## gas-phase ion-pair formation e⁻ + CoCp(CO)(N2) → CoCp(CO)⁻ + N2⁺ + e⁻
PBE0-D3(BJ)//ωB97X-D3(BJ) results
remark: not checked against measurements; the double hybrid and the other functionals disagree; a ground state's spin is unsure
thermodynamic threshold (T = 0 K): 15.15 eV

## gas-phase dissociative ionization e⁻ + SnCl2(OiPr) → SnCl2 + OiPr⁺ (rearranged) + 2 e⁻
B2GP-PLYP-D3(BJ)//ωB97X-D3(BJ) results
remark: not checked against measurements
thermodynamic threshold (T = 0 K): 7.01 eV

## dissociative ionization of gaseous HfF4(PH3) by electron impact to give HfF4 + PH3⁺ + 2 e⁻
PBE0-D3(BJ)//ωB97X-D3(BJ) results
remark: not checked against measurements
thermodynamic threshold (T = 0 K): 10.13 eV

## ionizing electron–Ir(C2H4)(CO) collision in the gas phase that yields the Ir(CO) cation, a neutral C2H4 fragment and 2 free electrons
ωB97M-V//ωB97X-D3(BJ) results
remark: not checked against measurements
thermodynamic threshold (T = 0 K): 10.08 eV

## gas-phase dissociative ionization e⁻ + SnEtCl2 → SnEtCl + Cl⁺ + 2 e⁻
PBE0-D3(BJ)//ωB97X-D3(BJ) results
remark: not checked against measurements
thermodynamic threshold (T = 0 K): 15.68 eV

## gas-phase ion-pair formation e⁻ + ZrF(NMe2) → Zr(NMe2)⁺ (rearranged) + F⁻ + e⁻
ωB97M-V//ωB97X-D3(BJ) results
remark: not checked against measurements; a ground state's spin is unsure
thermodynamic threshold (T = 0 K): 9.01 eV

## gas-phase dissociative ionization e⁻ + acac → CH3CCHC(O)CH3 + O⁺ + 2 e⁻, parent molecule: the neutral radical of the acetylacetonato ligand
CCSD(T)//ωB97X-D3(BJ) results
remark: not checked against measurements
thermodynamic threshold (T = 0 K): 18.88 eV

## gas-phase ion-pair formation e⁻ + InHEt → InH⁻ + C2H5⁺ + e⁻
r2SCAN-D4//ωB97X-D3(BJ) results
remark: not checked against measurements
thermodynamic threshold (T = 0 K): 8.71 eV

## the gas-phase dissociative electron attachment e⁻ + SnMe3(OPh) → SnMe2(OPh)⁻ + CH3
ωB97M-V//ωB97X-D3(BJ) results
remark: not checked against measurements
thermodynamic threshold (T = 0 K): 0.58 eV

## the gas-phase dissociative electron attachment e⁻ + ZrO(OH)2 → ZrO(OH)⁻ + OH
r2SCAN-D4//ωB97X-D3(BJ) results
remark: not checked against measurements
thermodynamic threshold (T = 0 K): 4.13 eV

## gas-phase dissociative ionization e⁻ + Te(iPr) → Te⁺ + iPr + 2 e⁻
ωB97M-V//ωB97X-D3(BJ) results
remark: not checked against measurements; a structure keeps a stray imaginary mode
thermodynamic threshold (T = 0 K): 11.05 eV

## gas-phase dissociative electron attachment e⁻ + Ru(CNMe) → Ru⁻ + CNMe, CNMe: methyl isocyanide
ωB97M-V//ωB97X-D3(BJ) results
remark: not checked against measurements; an atom's spin-orbit lowering may be too small
thermodynamic threshold (T = 0 K): 0.79 eV